Crystal; Space group; System; Theory; Remark; Result
Mo(110), with half a layer of O in threefold hollows (2×1); -; "O atom (in C2F3O2; bonded to C, and to 3 Mo of the surface) of reacted CF3COOH (split into C2F3O2 (on Mo) and H (on Mo)), coverage 0.89 per nm²"; r2SCAN ΔSCF on r2SCAN+rVV10 geometries; "not checked against measurements; other products may be lower"; "O 1s binding energy shift relative to O bonded to C in gas-phase CF3COOH (work function of the adsorbate-free surface added) -2.03 eV; initial-state contribution to the oxygen 1s chemical shift from oxygen bonded to carbon in CF3COOH vapour, corrected by adding the adsorbate-free substrate's work function 1.51 eV; final-state component ΔE_final of the O 1s shift from O bonded to C in CF3COOH gas, after addition of the work function of the surface without adsorbate -3.54 eV"
non-crystalline In–Ga–Zn oxide with [In]:[Ga]:[Zn] = 1:4:1; -; O atom (bonded to 1 In and 2 Ga at 1.86 to 2.23 Å), defect-free, quenched sample 1; DFT-r2SCAN; "such values missed their lab check; a learned potential made the glass; the sign means little, as η is near 1"; "C_Q(¹⁷O) -2.17 MHz; quadrupolar asymmetry parameter η_Q 0.95"
Mo/t-MoSi2(112) adlayer system with atomic Mo on the Si termination; -; 1.24 nm² cell; rev-vdW-DF2; "the surface itself rearranges; lies above a mixture of thinner and denser layers in rev-vdW-DF2; may be far too high, as forms that rebuild the surface were set aside"; "Φ at 14.5 adsorbates per nm² 4.26 eV; mean Bader charge per adsorbate at 14.5 per nm² 0.07 e"
Mg-substituted InAs (F-43m, In-site dopant fraction 6.25%, dopant concentration 1.1×10²¹ cm⁻³); -; periodic array of neutral dopants, at the undoped r2SCAN+rVV10 lattice, no spin-orbit coupling; TASK on r2SCAN geometries; not checked against measurements; calculated forbidden energy gap of the dopant-free host 0.654 eV
non-crystalline SiO2 carrying 4.1 OH per nm² of surface; -; "C atom (in a molecule with no bond to the surface; bonded to H, O and 2 C) of intact adsorbed iPrOH, coverage 0.69 per nm²"; HSE06 ΔSCF on r2SCAN+rVV10 geometries; "not checked against measurements; one small patch, and a learned potential made the glass; the surface is metastable, as it has a lower form"; core-level C 1s binding-energy shift (relative to C bonded to H, O and 2 C in gaseous iPrOH) -0.19 eV
pair of neutral P and Rb atoms in vacuum; -; lowest electronic state found, the interaction energy over the bare nuclei's repulsion; scalar-relativistic r2SCAN; not checked against measurements; "V(r)/[Z₁Z₂e²/(4πε₀r)] at a separation of 1.8 Å 0.00106; V(r)/[Z₁Z₂e²/(4πε₀r)] at a separation of 2 Å 0.000558; V(r)/[Z₁Z₂e²/(4πε₀r)] at a separation of 2.2 Å 0.000261; V(r)/[Z₁Z₂e²/(4πε₀r)] at a separation of 2.4 Å -6.85e-05; V(r)/[Z₁Z₂e²/(4πε₀r)] at a separation of 2.6 Å -0.000270"
amorphous InGaZnO4 with 6.9 OH per nm²; -; "tricarbonyl(trimethylenemethane)ruthenium adsorbed on a full inhibitor layer of (dimethylamino)trimethylsilane (bound by SiMe3(NMe2) + H* → SiC3H9* + C2H7N; 3.4 per nm²), less one molecule per cell,, 1.16 nm² cell"; transition-state theory on HSE06-D3(BJ)//r2SCAN+rVV10; "not checked against measurements; one patch of a glass that a learned potential made; the slab has a lower form; with estimated vibrations"; "activation energy for molecular desorption from the Arrhenius equation at 250 °C 0.49 eV; log10 k_des (k_des in s⁻¹) for desorption of the intact molecule at 150 °C 11.6; log10 k_des (k_des in s⁻¹) for desorption of the intact molecule at 250 °C 12.8"
ferroelectric orthorhombic HfO2; -; pair made of a Si dopant on a Hf site and interstitial O, in its lowest form at each charge; DFT-r2SCAN; "the supercell may bias an open shell's anisotropy; not checked against measurements"; "lowest principal value of the force dipole tensor at defect charge q = +1, Fermi level at the top of the valence band (positive when it dilates the crystal) -0.4 eV; middle principal elastic dipole moment at charge +1, Fermi level at VBM (sign convention: positive expands the crystal) 3.3 eV; highest principal component of the elastic dipole tensor, P_max (charge state +1, Fermi level at the valence band maximum, positive for expansion of the host) 16.9 eV"
HCHO on Si0.5Ge0.5(100)-(2×1):H, one H on every dimer atom; -; coverage 0.82 per nm², reacted: CH3O (with H from the surface, on Si); r2SCAN+rVV10; "not checked against measurements; one random arrangement of the alloy; other products may be lower"; E_ads for reactive adsorption from the gas phase (negative if exothermic) -2.12 eV
Ag; Fm-3m, No. 225; freestanding 0.48-nm-diameter nanowire oriented along the [110] direction, 3 atoms per repeat; DFT-r2SCAN; another spin state competes; density of states at the Fermi level 0.536 states/(eV atom)
adatom of Se on free-standing puckered monolayer SnSe; -; -; DFT-HSE06; "the carrier is lower when delocalised; one charge is never the lowest in HSE06 (negative U); such values missed their lab check"; "(2+/+) charge transition level above the VBM 0.04 eV; (2+/+) charge transition level below the CBM 1.56 eV; (+2/+1) transition level referenced to vacuum -4.73 eV; (+/0) charge transition level above the VBM -0.18 eV; (+/0) charge transition level below the CBM 1.78 eV; (+1/0) transition level referenced to vacuum -4.95 eV"
3C-SiC (F-43m) with Te on 1.56% of the C sites (7.6×10²⁰ cm⁻³); -; periodic array of neutral dopants, at the undoped r2SCAN lattice, no spin-orbit coupling; TASK on r2SCAN geometries; "not checked against measurements; the Fermi level is uncertain"; Fermi energy E_F above the conduction-band minimum (CBM) 0.529 eV
H-covered 4H-SiC(000-1) with bilayer steps, apart from the reacting sites; -; "reaction SiHCl3(g) → SiHCl2* + Cl* (dissociative adsorption; SiHCl2 goes to the C atom and Cl to the Si atom) at an atom of a step's edge and a top atom bonded to it (bare Si and bare C), 2.62 nm² cell"; transition-state theory on r2SCAN+rVV10; this method missed its lab check on barriers; "log10 of the gas-surface reaction rate in s⁻¹ per free site at a reactant gas pressure of 1 Torr and 1100 °C 2.7; log10 of the gas-surface reaction rate in s⁻¹ per free site at a reactant gas pressure of 1 Torr and 1350 °C 2.5; log10 of the gas-surface reaction rate in s⁻¹ per free site at a reactant gas pressure of 1 Torr and 1600 °C 2.5"
the reaction CHNHC* → CHNC* + H* on Ru(10-11); -; -; RPBE//rev-vdW-DF2; -; reaction barrier measured from the adsorbed reactant 1.11 eV
Ni3Si; Pm-3m; off-center Cl on Ni's site; DFT-r2SCAN; not checked against measurements; "relative formation energy of Cl (most stable site = 0) under extreme Ni-rich conditions, at which a native defect forms at no energy cost 1.83 eV; relative formation energy of Cl (most stable site = 0) under extreme Si-rich conditions, at which a native defect forms at no energy cost 0.00 eV; relative formation energy of Cl (most stable site = 0) at chemical potentials midway between the two limits 0.78 eV"
Si-I; -; pair made of a N interstitial and an O interstitial, charge 0, spin 1/2, about Cs symmetry, nucleus: Si with 1 N at 1.75 Å and 3 Si at 2.32 to 2.42 Å, 2.72 Å from the atom with the most spin; DFT-HSE06; "this charge is never the stable one; the isotropic part lacks core polarization"; "eigenvalue of A(²⁹Si) closest to zero -34.2 MHz; ²⁹Si principal hyperfine coupling constant (intermediate in magnitude) -34.6 MHz; largest-magnitude principal value of the ²⁹Si hyperfine tensor -39.3 MHz"
As1 Ga1; F-43m, No. 216; antiphase domain boundary on (110), after sliding sideways from the ideal structure, with 10×10²⁰ free electrons per cm³; DFT-r2SCAN; not checked against measurements; planar fault energy 450 mJ/m²
Ti5Si3; P63/mcm; W migration by the vacancy mechanism, on Ti's site, paired with a vacancy of Ti; optB86b-vdW on r2SCAN geometries; the same calculation in r2SCAN missed its lab check; activation energy for diffusion with a frozen-in vacancy concentration 3.00 eV
fluorinated anatase TiO2(101), with 10.3 F per nm²; -; ligand transfer F* + SiCl4 → Cl* + SiFCl3, which hands Cl to a top Ti atom (originally bonded to 4 O and 2 F), 1.16 nm² cell; HSE06-D3(BJ)//r2SCAN+rVV10; r2SCAN+rVV10 missed its lab check on barriers; "activation energy from the adsorbed state 1.48 eV; transition-state energy relative to the separated reactants 1.00 eV; backward barrier from the adsorbed product state 1.77 eV; effective activation energy E_a,eff (largest uphill climb from any state to a later one, desorption included) 1.48 eV"
non-crystalline In–Ga–Zn oxide with [In]:[Ga]:[Zn] = 2:3:1; -; "O atom (bonded to 2 In and 2 Ga; 3.76 Å from the defect) at an O vacancy holding one H (charge +1; as H on metal; the missing O was bonded to 2 In and 1 Ga; nearest metals Ga at 1.7 Å, In at 2.1 Å, In at 3.3 Å, In at 3.5 Å and Ga at 3.6 Å)"; LAK on r2SCAN geometries; "such values missed their lab check; a learned potential made the glass; the sign means little, as η is near 1"; C_Q(¹⁷O) -2.19 MHz
an extra Mo atom in amorphous SiO2; -; charge +1, Fermi level at mid-gap, mean over cells' lowest sites; HSE06 on r2SCAN geometries; "not checked against measurements; a learned potential made the glass"; solution energy with a gas-phase Mo atom as reference -1.45 eV
fragmentation of gaseous SiCl2(OH2)⁺ to SiCl(OH2)⁺ and a neutral Cl atom; -; -; ωB97M-V//ωB97X-D3(BJ); not checked against measurements; E_diss at 0 K 2.37 eV
hexagonal BN; -; Mg interstitial; r2SCAN+rVV10 with HSE06 band edges; "a lower state may be missing; the carriers may be the host's own; an unsure finite-size correction"; "E_ZPL (hole capture, initial charge +1) 3.78 eV; lattice relaxation energy for hole capture by the +1 charge state 1.35 eV; average vibrational quantum for hole capture by a center of charge +1 99 meV; lower-bound Huang-Rhys factor for capture of a hole by the defect with charge +1 13.7; classical barrier for nonradiative hole capture in charge state +1 1.09 eV; PL band width W(300 K) for hole capture by the +1 state 0.88 eV"
Ge(100)-(2×1), with one H on each dimer atom; -; etch step (*Ge)2(*GeH)GeH + H2O(g) + H2O(g) → (*Ge)2GeH(OH) + *GeH2 + H2O(g) (H2O breaking the Ge-Ge dimer bond, with a second H2O as the proton's relay), 1.28 nm² cell; r2SCAN+rVV10; this method missed its lab check on barriers; "activation energy from the adsorbed state 1.14 eV; transition-state energy relative to the separated reactants 0.54 eV; backward barrier from the surface-bound products 0.89 eV; largest forward energy span between any two states of the reaction profile, including desorption 1.14 eV"